First-principles data

HSE06 run on rutile (TiO2), Ni at the Ti position (Ni_Ti), charge +1, spin 1/2, about C1 symmetry, nucleus: O with 1 Ni at 1.88 Å and 2 Ti at 1.90 to 2.07 Å, 2.62 Å from the atom with the most spin (remark: this charge is never the stable one; the ground state is unsure) finished: principal component of A(¹⁷O) with the smallest absolute value = -0.71 MHz, intermediate-magnitude principal value of the ¹⁷O hyperfine tensor = -1.55 MHz, largest-magnitude principal value of the ¹⁷O hyperfine tensor = -14.9 MHz, A_iso^core(¹⁷O) = 3.29 MHz
r2SCAN on r2SCAN+rVV10 geometries run on hydroxylated wurtzite ZnO(10-10), with 3.0 terminal OH, 3.0 bridging OH and 3.0 H2O per nm², reacted Hf(NMe2)4 (turned into C8H25HfN4 (with H from the slab, on O)), coverage 0.75 per nm² (remark: other products may be lower) finished: adsorbate-induced VL shift vs. the surface before adsorption = -0.30 eV
PBEsol on rescaled r2SCAN geometries run on HfN (space group Fm-3m), self-supporting film (orientation (100), thickness 0.68 nm), 3 atomic layers, 300 K, current along [011] (remark: not checked against measurements) finished: ballistic electrical conductance per unit width with a rigid -0.2 eV shift of the Fermi level = 6.89 G₀/nm, ballistic electrical conductance per unit width with a rigid -0.1 eV shift of the Fermi level = 7.67 G₀/nm, ballistic electrical conductance per unit width with a rigid +0.1 eV shift of the Fermi level = 9.16 G₀/nm, ballistic electrical conductance per unit width with a rigid +0.2 eV shift of the Fermi level = 9.32 G₀/nm
r2SCAN with HSE06 band edges run on beta-Si3N4 (space group P63/m), interstitial B (remark: a lower state may be missing; the guest may have taken a host atom's site; an unsure finite-size correction; the host's gap may be too narrow) finished: E(3−/4−) - E_VBM = 4.95 eV, E_CBM - E(3−/4−) = 0.81 eV
HSE06 on r2SCAN+rVV10 geometries run on layered hexagonal (held flat) GaN with Li on 4.17% of the cation sites and Ta on 4.17% of the cation sites, stress-free, one quasi-random Ga44Li2Ta2N48 cell (remark: this method missed its lab check) finished: calculated electronic band gap (counting any defect levels) = 2.56 eV
r2SCAN run on a-GaZnO (Ga:Zn = 1:1), Ga atom (bonded to 4 O at 1.78 to 1.88 Å), defect-free, quenched sample 4 (remark: such values missed their lab check; a learned potential made the glass) finished: C_Q(⁷¹Ga) = -16.0 MHz, η (EFG) = 0.39
r2SCAN run on fcc Rh Σ11 (113)[1-10] symmetric tilt grain boundary containing V solute, one solute atom per 0.84 nm² (remark: this method missed its lab check) finished: ΔE_seg for the most stable segregation site, bulk Rh substitutional reference (negative = attractive) = -0.04 eV
transition-state theory on ωB97M-V//r2SCAN+rVV10 run on clean GaSb (110), reaction Ga(C2H5)3(g) → Ga(C2H5)2* + C2H5* (dissociative adsorption; Ga(C2H5)2 goes to the Sb atom and C2H5 to the Ga atom) at two bonded surface atoms (bare Ga and bare Sb), 1.58 nm² cell (remark: r2SCAN+rVV10 missed its lab check on barriers) finished: log10 of the rate constant in s⁻¹ from the adsorbed state at 400 °C = 9.5, log10 of the rate constant in s⁻¹ from the adsorbed state at 550 °C = 9.9, log10 of the rate constant in s⁻¹ from the adsorbed state at 700 °C = 10.3
RPBE on r2SCAN geometries run on pristine GaAs(110), recoil ejection of Ga from the surface, kick 25° from the outward normal at a random open azimuth to the Ga atom, which has 3 Ga-As bonds to the surface and lies 0.66 Å below the highest atom, 1.35 nm² cell at 0 K (remark: not checked against measurements) finished: unrelaxed binding energy of Ga (cost of removal as a neutral atom, all atoms fixed) = 4.84 eV
optB88-vdW//rev-vdW-DF2 run on the reaction CH3CH(CH3)OH* → CH3CH(CH2)OH* + H* on Mo(110) precovered with 1.7 PhEt per nm², 1.75 nm² cell, PhEt: ethylbenzene (remark: the same calculation in rev-vdW-DF2 missed its lab check on clean surfaces' barriers; the search may have missed a lower arrangement of the layer; the clean surface's cell may differ in width) finished: E_TS(covered) − E_TS(clean), both relative to the gas phase = 0.22 eV
PBEsol run on Mo at the coincidence interface of Cu(111) with Ru(0001), one solute atom per 0.72 nm², matched at 13:12 surface cells, rotated by 16.1°, Ru strained by -2.7% and -2.7% (remark: the same calculation in r2SCAN missed its lab check; an idealized interface, with no sites tried inside the Ru; the conductor would break within itself first) finished: Δ(2γ_int) per solute atom in the Rice-Wang model, solute on the Cu fracture surface (negative = embrittling) = 1.02 eV
rev-vdW-DF2 run on α-cristobalite SiO2(101) with a single-silanol density of 4.9 nm⁻², band of the Si-O stretch of OH bonded to Ru and Si (one mode per cell) at the reacting site after the step O-Ru(C5H5)* + HCOOH → O-Ru(O2CH)* + CpH (earlier: RuCp2 binds at O-H and loses Cp as CpH), 1.6 nm² cell (remark: such values missed their lab check in r2SCAN+rVV10; the product may have lower forms; less sure, as it couples to atoms that were held) finished: harm. freq. = 783 cm^-1